First-principles data

LDA gives monoclinic intermetallic AgAu5Sn2 (Pm, no. 6) a density of states within about 0.2 eV of the Fermi level of 0.262 states/eV per atom.
GGA-PBE predicts that trigonal intermetallic Nb2Mo (P-3m1, no. 164) has a density of states within about 0.2 eV of the Fermi level of 0.847 states/eV per atom.
TPSS gives orthorhombic vanadium hafnium niobium carbide VHf2NbC4 (Pmmm, no. 47) (-2% equibiaxial strain in (001)) a density of states within about 0.2 eV of the Fermi level of 0.367 states/eV per atom.
GFN1-xTB (tight binding) gives orthorhombic PbSi3C2Ge2 (Cmm2, no. 35) (-2% uniaxial deformation along [001]) a density of states within about 0.2 eV of the Fermi level of 0.269 states/eV per atom, an energy relative to the unstrained cell of 2.566 meV/atom and a uniaxial stress, positive in tension of -2.162 GPa.
LDA predicts that WC-type MoC (at 6 GPa) has a density of states within about 0.2 eV of the Fermi level of 0.205 states/eV per atom and a mean Fermi velocity of 5.848 10⁵ m/s.
GGA-PBE gives hexagonal Pd4GeSi (P-6m2, no. 187) a density of states within about 0.2 eV of the Fermi level of 0.520 states/eV per atom.
rev-vdW-DF2 gives tetragonal bismuth cobalt nickel oxide Bi2CoNiO6 (P4mm, no. 99) (-1% uniaxial deformation along [001]) a density of states within about 0.2 eV of the Fermi level of 0.467 states/eV per atom, a spin polarisation near the Fermi level of -39.80 %, a largest spin moment on one atom of 0.757 μB, an energy relative to the unstrained cell of 0.363 meV/atom and a uniaxial stress, positive in tension of -0.852 GPa.
LDA gives NbMoS2Se2 (P3m1) a density of states within about 0.2 eV of the Fermi level of 0.473 states/eV per atom.
GGA-PBEsol predicts that hexagonal Nb3Co3Ge2Si (P-62m, no. 189) (-2% equibiaxial strain in (10-10)) has a density of states within about 0.2 eV of the Fermi level of 0.819 states/eV per atom, a spin polarisation near the Fermi level of -10.73 %, a largest spin moment on one atom of 0.326 μB, an energy relative to the unstrained cell of 13.38 meV/atom and a mean in-plane stress, positive in tension of -7.457 GPa.
GGA-PBE predicts that R8 Ge ((0001) in-plane biaxial strain of +2.4%, no out-of-plane cell relaxation) (remark: doubtful: the average over energy may be far from the value at the Fermi level itself, and can even change the other way) has a density of states within about 0.2 eV of the Fermi level of 0.150 states/eV per atom.
WC gives cubic intermetallic InBi (F-43m, no. 216) (remark: doubtful) a density of states within about 0.2 eV of the Fermi level of 0.089 states/eV per atom.
r²SCAN+rVV10 gives cubic intermetallic MnPd3 (Pm-3m, no. 221) a density of states within about 0.2 eV of the Fermi level of 0.765 states/eV per atom, a mean Fermi velocity of 4.237 10⁵ m/s, a spin polarisation near the Fermi level of -33.86 % and a largest spin moment on one atom of 4.131 μB. In the lab, MnPd3 (phase not stated) shows an ordered moment of 4 μB (for Mn, neutron diffraction).